Within HSE06, AgCuHgSiSe4 (#82) is found to have a theoretical lowest direct bandgap of 0.845 eV and a hole effective mass (harmonic mean over directions) of 0.259 mₑ.
Within MS2, ScGeSbSe4 (#160) is found to have a theoretical lowest direct bandgap of 0.263 eV.